Calculated properties

HSE06 gives BaGaNpO6 (P312) a computed E_gap of 2.90 eV.

r2SCAN+rVV10 gives Ag2ClI (I-42d) a computed direct gap E_g^dir of 1.63 eV and a computed energy gap including spin-orbit interaction of 1.53 eV.

r2SCAN predicts that Mo2Cr3C2 (C2/m) has an interband contribution to ε_2 at 0.5 eV of 100, an interband contribution to ε_2 at 0.75 eV of 71, an interband contribution to ε_2 at 1 eV of 52, an interband contribution to ε_2 at 1.25 eV of 43, an interband contribution to ε_2 at 1.5 eV of 39 and an interband contribution to ε_2 at 2 eV of 33.

r2SCAN predicts that Cr2CoIr9 (P4/mmm) has a density of states at the Fermi level of 0.87 per eV per atom.

r2SCAN+rVV10 predicts that C11H13BrN2O2S2 (P-1) has a splitting of the top two valence bands of 0.01 eV.

r2SCAN predicts that Hf2Pt4Zn3 (C2/m) has an abs. cross section per particle volume (small sphere in water, 400–700 nm) of 14 μm²/μm³ and an abs. cross section per particle volume (small sphere in water, 700–1350 nm) of 4.3 μm²/μm³.

r2SCAN predicts that Ag6ZnAl5 (C2/m) has a ρ × λ (worst axis) of 15.1 ×10⁻¹⁶ Ω m².

r2SCAN gives In3Rh2Ti3 (P-62m) a plasma frequency of 2.49 eV, a r.m.s. Fermi speed of 3.22 ×10⁵ m/s, a resistivity–mean free path product (ρλ) of 27.8 ×10⁻¹⁶ Ω m², a minimum plasma frequency of 1.77 eV, a plasma frequency along the direction where it is highest of 3.51 eV and a resistivity–mean free path product along the best axis of 15.4 ×10⁻¹⁶ Ω m².

r2SCAN+U predicts that colquiriite-type CaF6LiNi has a m*_DOS (electrons) of 16 m_e, an electron effective density of states (Nc) at 300 K of 1.7e+21 cm^-3, an energy difference from the first conduction band to the next with the same spin of 1.42 eV, a hole effective mass m_p* of 13 m_e, a hole DOS effective mass of 16 m_e and a VB effective density of states at 300 K of 1.6e+21 cm^-3.

r2SCAN+U gives O6PuRa2Sc (Fm-3m) an E above hull of 0.0 meV per atom and a mass per unit volume of 8.86 g/cc.

r2SCAN predicts that H6K5Na (C2/m) has a computed E_gap of 3.71 eV.

r2SCAN+rVV10 predicts that AgCr2Te4 (Fd-3m) has a second-order elastic constant C11 of 74.7 GPa, a second-order elastic constant C12 of 51.3 GPa and a second-order elastic constant C44 of 12.8 GPa.

r2SCAN+rVV10 gives CoPtSb6 (C2/m) an absolute local spin moment on Co including SOC of 0.65 μB and a total spin moment (SOC included) of 0.74 μB per formula unit.

r2SCAN+rVV10 predicts that AuBr6Ce (C2/m) has an avg. Bader charge (Ce) of 2.02 e, an avg. Bader charge (Au) of 0.45 e and an avg. Bader charge (Br) of -0.41 e.

r2SCAN predicts that iridium-193 Mössbauer spectra of GaIrRuSc (Pmmm) has a δ(Ir) relative to metallic Ir of -0.03 mm/s.

r2SCAN shifted to the HSE06 gap gives O8Pt3Ra2 (C2/m) a n (λ = 589 nm, E nearly ⊥ bc) of 2.24, an index of refraction for b-polarized light (589 nm) of 2.42 and a refractive index at 589 nm at 9° to the c axis of 2.46.

r2SCAN+rVV10 predicts that Eu3GaP3 (Cmce) has a ρ × λ (worst axis) of 115 ×10⁻¹⁶ Ω m² and a current spin polarisation P of 48 %.

r2SCAN predicts that O3-NaO2Rh (R-3m) has an electron band mass of 0.97 m_e.

r2SCAN predicts that CrTa3 (Immm) has a Ta 5d partial density of states at the Fermi level per eV per Ta atom of 0.74 and a Cr 3d partial density of states at the Fermi level per eV per Cr atom of 0.91.

r2SCAN predicts that Mn2MoNi9 (P4/mmm) has a Mo 4d partial density of states at the Fermi level per eV per Mo atom of 0.83, a Mn 3d partial density of states at the Fermi level per eV per Mn atom of 0.10 and a Ni 3d partial density of states at the Fermi level per eV per Ni atom of 0.52.

r2SCAN predicts that Zr6MoAu (I4/mmm) has a reflectivity at 450 nm of 58 %, a reflectivity at 550 nm of 61 %, a reflectivity at 633 nm of 61 % and a reflectivity at 650 nm of 62 %.

r2SCAN gives NiRuSr2Zn6 (R-3m) a volume per atom of 20.2 Å³ per atom.

r2SCAN predicts that HfN2Nb (Pbcm) has a volume per atom of 11.1 Å³ per atom.

r2SCAN gives Bi3Rh6SiSr (P-6m2) an interband contribution to ε_2 at 3 eV of 12 and an interband contribution to ε_2 at 5 eV of 7.2.

r2SCAN predicts that HfNi5Sc4 (P4/mmm) has an electric field gradient V_zz at Hf of 5.71 ×10²¹ V/m², a Hf quadrupolar asymmetry parameter η_Q of 0.00, a magnitude of e²qQ/h at the Hf site of 466 MHz and a highest nuclear quadrupole resonance frequency of hafnium of 99.8 MHz.

r2SCAN gives Ca2MgNi2 (Immm) a mean Ca Bader volume of 15.2 Å^3, a mean Mg Bader volume of 11.9 Å^3 and a mean Ni Bader volume of 31.1 Å^3.

r2SCAN predicts that SrAuZn (C2/m) has a density of states at the Fermi energy including spin-orbit interaction of 0.48 per eV per atom.

r2SCAN+rVV10 predicts that K4Pu3Se8Tl (R-3m) has a Tl 6s partial density of states at the Fermi level per eV per Tl atom of 1.04, a Tl 6p partial density of states at the Fermi level per eV per Tl atom of 0.022, a Pu 6d partial density of states at the Fermi level per eV per Pu atom of 0.19, a Pu 5f partial density of states at the Fermi level per eV per Pu atom of 3.97 and a Se 4p partial density of states at the Fermi level per eV per Se atom of 0.24.

r2SCAN predicts that TaPdPt (Ama2) has an abs. cross section per particle volume (small sphere in water, 400–700 nm) of 5.7 μm²/μm³ and an abs. cross section per particle volume (small sphere in water, 700–1350 nm) of 4.0 μm²/μm³.

r2SCAN predicts that the 121Sb Mössbauer spectrum of Y4SbAsS2 (P2/m) has an antimony isomer shift referenced to InSb of 1.66 mm/s, a Mössbauer quadrupole coupling of antimony of -0.93 mm/s, an electric field gradient V_zz at Sb of 2.11 ×10²¹ V/m² and a Sb quadrupolar asymmetry parameter η_Q of 0.28.

r2SCAN predicts that BaTi2As2O (P4/mmm) has an electric field gradient V_zz at Ba of -2.82 ×10²¹ V/m², a Ba quadrupolar asymmetry parameter η_Q of 0.06, a magnitude of e²qQ/h at the Ba site of 16.1 MHz, a highest nuclear quadrupole resonance frequency of barium of 8.04 MHz, an electric field gradient V_zz at Ti of 6.74 ×10²¹ V/m² and a Ti quadrupolar asymmetry parameter η_Q of 0.03.

r2SCAN predicts that Y6AgIn3 (P21/m) has an Y 4d electron count per atom (filled states) of 2.1, a mean energy of the filled yttrium 4d states measured from the Fermi level of -1.53 eV, an Ag 4d electron count per atom (filled states) of 9.7, a mean energy of the filled silver 4d states measured from the Fermi level of -5.08 eV, an In 5s electron count per atom (filled states) of 1.2 and a mean energy of the filled indium 5s states measured from the Fermi level of -5.74 eV.